Calculated properties

crystal  space group  case  theory  remark  result
cubic platinum dialuminide (PtAl2)  #225  Mg dopant on an Al site  r²SCAN  -  q_Bader(Mg) 1.59 e; local magnetic moment on Mg 0 μ_B; V_rel 3.7 Å^3; d_min(Mg-Pt) 2.63 Å; d_min(Mg-Al) 2.97 Å
cubic Y2O3  Ia-3  Ge on Y's site next to interstitial H, charge +1, spin 1/2, on the Y site with 6 O at a mean 2.28 Å, about C1 symmetry, nucleus: O with 1 Ge at 1.85 Å and 3 Y at 2.33 to 2.54 Å, 1.85 Å from the atom with the most spin  HSE06  this charge is never the stable one  oxygen-17 hyperfine interaction tensor eigenvalue closest to zero -47.8 MHz; oxygen-17 hyperfine interaction tensor eigenvalue with the middle absolute value -48.0 MHz; principal component of A(¹⁷O) with the largest absolute value -108 MHz; core-polarization contribution to the ¹⁷O isotropic hyperfine coupling constant 15.9 MHz
reaction Rh(C2H4)2(Cp)* → Rh(C2H4)2* + (Cp)* on Rh(211) precovered with 7.3 CO per nm²  -  slab cell with a surface area of 1.78 nm²  RPBE//rev-vdW-DF2  an adsorbate's ring lies on the surface, and has nearly left its metal; an adsorbed state may be short-lived; only an estimate, as no saddle converged; the reactant is unbound in this method, so this means little  activation energy from the adsorbed reactant 0.04 eV
a-Zr2Al2O7  -  reaction Zr-O + NH3 → Zr-NH2 + H-O of one molecule with one Zr-O bond, search over bonds of this kind, lowest result  PBE0-D3(BJ) on r2SCAN+rVV10 geometries  barely checked against measurements; a learned potential made the glass; probably about 0.2 eV too low, to judge by coupled cluster on molecules; the search is unsure in glasses with a metal; the attacked bond doesn't fully break  ΔE‡ (relative to the separated gas molecule and glass) 0.91 eV
gas-phase ligand exchange ScCp2Cl + AlCl3 → ScCpCl2 + AlCpCl2  -  -  ωB97X-D3(BJ)  -  reacting Sc-C bond length in reactant 1 2.44 Å; BO_Mayer(Sc–C) of the reacting bond in reactant 1 1.82; Hirshfeld partial charge on the Sc atom of the first reactant 0.44 e; d(Al–Cl) of the reacting bond in the second reactant 2.07 Å; Al–Cl Mayer bond order in the second reactant (reacting bond) 1.27; Hirshfeld (stockholder) charge of aluminum in the second reactant 0.54 e
cubic triniobium aluminide (Nb3Al)  #223  suspended (100)-oriented film, 1.76 nm in thickness,, 13 atomic layers thick, two Al/Nb-terminated surfaces, T = 300 K, current parallel to the more resistive in-plane <100> axis  PBEsol + non-self-consistent spin-orbit coupling on rescaled r2SCAN geometries  not checked against measurements; functionals differ widely on its moments  ballistic conductance per unit width for a Fermi level shift of -0.2 eV 10.3 G₀/nm; ballistic conductance per unit width for a Fermi level shift of -0.1 eV 9.59 G₀/nm; ballistic conductance per unit width for a Fermi level shift of +0.1 eV 9.15 G₀/nm; ballistic conductance per unit width for a Fermi level shift of +0.2 eV 10.1 G₀/nm
gaseous ZrCl  -  name: zirconium monochloride  binary-encounter-Bethe (BEB) theory on G0W0 levels//ωB97X-D3(BJ)  not checked against measurements; a ground state's spin is unsure  ionization rate constant Kiz for Maxwellian electrons at Te = 2 eV 1.8e-15 m³/s; ionization rate constant Kiz for Maxwellian electrons at Te = 3 eV 8.2e-15 m³/s; ionization rate constant Kiz for Maxwellian electrons at Te = 5 eV 3.3e-14 m³/s; ionization rate constant Kiz for Maxwellian electrons at Te = 10 eV 1.1e-13 m³/s
one adsorbed Mn atom on an Pt(100) substrate  -  -  transition-state theory on PBEsol with r2SCAN+rVV10's prefactor  the same calculation in r2SCAN+rVV10 missed its lab check on barriers; the prefactor is assumed, and may be tenfold off  surface exchange rate per path for the adatom at 25 °C 1.6 s⁻¹; surface exchange rate per path for the adatom at 100 °C 490 s⁻¹; surface exchange rate per path for the adatom at 250 °C 340000 s⁻¹; surface exchange rate per path for the adatom at 400 °C 1.3e+07 s⁻¹
missing oxygen atom in amorphous In-Si-Zn oxide with In, Si and Zn in the atomic ratio 3:1:2  -  -  r²SCAN  a learned potential made the glass; not checked against measurements  σ over sites of the lowest single-hop barrier for vacancy migration, charge +2 0.37 eV
MoBr4 adsorbed on Si-terminated Mo3Si(110) precovered with 7.4 Cl per nm²  -  slab cell with a surface area of 1.35 nm²  rev-vdW-DF2  this method missed its lab check on clean surfaces; the layer rearranges into a higher form than its reference, and a lower one may exist; it may split as it lands; it binds differently on the clean surface  shift in adsorption energy vs. the clean surface (positive if weaker) 2.69 eV
magnesium aluminate spinel  -  K dopant on an Al site, growth conditions chosen to minimise the dopant's formation energy, chemical potentials of -2.28 eV (K) and -6.77 eV (Al) referenced to the elements  r2SCAN with HSE06 band edges + a polaron self-interaction correction  not converged with the cell's size; not checked against measurements  E_f(q = -1, EF = E_VBM) 8.25 eV
NiF2(110)  -  reaction Ni(py)2* + 2 F* → Ni vacancy + NiF2(py)2(g) (py = pyridine) at a top Ni atom (originally bonded to 5 F), 1.20 nm² cell  ωB97M-V//r2SCAN+rVV10  not checked against measurements; a state may be metastable; a structure isn't fully relaxed; another spin state is close in energy  etch product desorption energy 5.40 eV
α-quartz SiO2  P3221  Ga on Si's site next to Zr on Si's site, net spin 1 μB at charge 0 and 0 μB at charge -1  HISS  the pair isn't bound at some charges; such values missed their lab check  FWHM at 0 K of the luminescence from electron capture by a centre of charge 0 0.65 eV; luminescence band width at 0 K for capture of a hole by the defect with charge -1 0.59 eV
vanadium adatom on palladium (100)  -  -  PBEsol  the same calculation in r2SCAN+rVV10 missed its lab check on metal adatoms; one such structure, met by chance  adsorption energy from the free atom, once it has entered or rearranged the surface -6.834 eV
thermal atomic layer deposition of ScSi on the Sc/Si-terminated ScSi(010) surface (axes c < a < b) using ScBr3, followed by SiCl4 and then H2  -  doses: 10 Pa for 2 s then 100 Pa for 10 s then 100 Pa for 10 s, with 5 s purges  a mean-field microkinetic model on rev-vdW-DF2 (worse than guessing on published processes)  this model missed its lab check; the model has no silicide that is richer in Si; saturation is unsure, as dense layers rebuild the surface; no growth of ScSi, with solid ScCl3 favoured; that may be false, as this functional puts deposition too far uphill; growth may be false, as a reactant would probably just condense  net Sc GPC at 100 °C 0.00 atoms/nm²; net Sc GPC at 200 °C 0.00 atoms/nm²
3C-gallium phosphide  -  Mg dopant on a Ga site next to a Zn dopant on a Ga site, charge -1, spin 1/2, about Cs symmetry, nucleus: P with 2 Ga at 2.32 Å, 1 Zn at 2.36 Å and 1 Mg at 2.52 Å, with the most spin  HSE06  probably depends on the cell's size; the isotropic part lacks core polarization  ³¹P principal hyperfine coupling constant (smallest in magnitude) -54.6 MHz; middle principal phosphorus-31 HFC value by magnitude -56.9 MHz; ³¹P A-tensor principal component of greatest magnitude 295 MHz
amorphous Ga-Zn oxide (Ga:Zn = 2:1)  -  O atom (bonded to 3 Ga; 2.96 Å from the defect) at interstitial H (charge -1; as a hydroxyl; nearest metals Ga at 2.4 Å, Zn at 2.5 Å, Zn at 2.7 Å, Ga at 3.2 Å and Ga at 3.2 Å)  r²SCAN  not checked against measurements; a learned potential made the glass; metals trap two of the electrons; without the cell's charged background, about 0.2 eV higher per unit of positive charge; with the core hole its sign may differ  initial-state O 1s core-level binding energy shift relative to the O average in the defect-free film 0.30 eV; initial-state ΔBE(O 1s) vs. the same atom without the defect -0.42 eV
fluorinated bixbyite In2O3(111), with 3.4 bridging F per nm²  -  surface O atom (bonded to H and 3 In; 0.8 Å below the adsorbate-free surface's top heavy atom) beside reacted HCOOH (split into CHO2 (on In) and H (on O)), coverage 0.56 per nm²  r2SCAN on r2SCAN+rVV10 geometries  other products may be lower  atoms-in-molecules (AIM) charge on O in the ground state -1.31 e; final-state Bader charge of O, including the core-hole charge -0.87 e
a bilayer of GaSe-type Ga2SSe (Se-Ga-Ga-S from the bottom) on SnS2 in AbC AccA stacking  -  sites lettered from the bottom, anions in capitals, strained to a common lattice  r2SCAN+rVV10  not checked against measurements  van der Waals gap (distance between facing atomic planes) 3.190 Å; electrostatic potential difference (vacuum above minus vacuum below) -144.5 mV; interlayer shear mode frequency in the rigid-layer approximation 16.5 cm-1; rigid-layer compressional mode frequency 29.6 cm-1; net number of electrons transferred per unit area from the lower layer to the upper layer -2.53 ×10¹² cm⁻²
zinc-blende GaAs  F-43m  B on Ga's site next to a vacancy of Ga, charge -1, spin 1, about Cs symmetry, nucleus: As with 4 Ga at 2.45 to 2.48 Å, 7.9 Å from the atom with the most spin, mean of 2 alike  PBEsol on HSE06 geometries  -  arsenic-75 quadrupolar coupling constant CQ 10.1 MHz; N↑ − N↓ in the atom's Voronoi cell 0.041 electrons
decomposition Al(N(CH3)2)3(a) → Al(N(CH3)2)2(a) + N(CH3)2(a) on pre-covered Al-terminated RuAl(100), 22.3 Ru nm⁻²  -  slab cell with a surface area of 1.61 nm²  optB88-vdW//rev-vdW-DF2  the same calculation in rev-vdW-DF2 missed its lab check on clean surfaces' barriers; the program warned about an electronic state; the search may have missed a lower arrangement of the layer  activation energy from the adsorbed reactant 0.73 eV; apparent activation barrier, referenced to the gas-phase reactant -3.75 eV; coverage-induced shift of the transition-state energy from its clean-surface value, both relative to the gas phase -1.48 eV
amorphous CaMgSi2O6  -  reaction Si-O + NH3 → Si-NH2 + H-O of one molecule with one Si-O bond, lowest found in a search over such bonds  rev-vdW-DF2 on r2SCAN+rVV10 geometries  the same calculation in r2SCAN+rVV10 missed its lab check on reaction energies; a learned potential made the glass; the search is unsure in glasses with a metal  ΔE_rxn (vs. free molecule + empty glass, negative = favourable) 0.06 eV
2H-tungsten diselenide  -  Ni dopant on a W site  HSE06  less sure for a partly filled d or f shell; a charge may not be stable; this method missed its lab check  charge-state transition level (0/+) referenced to the VBM 0.04 eV
a-LaAlO3  -  reaction Al-O + NH3 → Al-NH2 + H-O of one molecule with one Al-O bond, search over bonds of this kind, lowest result  r2SCAN+rVV10  this method missed its lab check on reaction energies; a learned potential made the glass; the search is unsure in glasses with a metal  ΔE_rxn (vs. free molecule + empty glass, negative = favourable) -0.10 eV